Simulation summary

With DFT (r2SCAN), we obtain for Mg2TiGeO6 in R3 a theoretical smallest direct gap of 3.793 eV.